Computed values

Compound	Symmetry	Functional	Result
ScLaNi<sub>4</sub>	F-43m	r2SCAN	mass per unit volume 7.795 g cm⁻³; mean nearest-neighbour distance 2.632 angstrom; lattice parameter a 7.092 angstrom; ⟨d⟩ from the Sc site to its 16 NNs 2.971 angstrom
MgHgZn<sub>2</sub>Te<sub>4</sub>	I-4	r2SCAN+SOC	calculated direct gap E<sub>g</sub>,dir 1.067 eV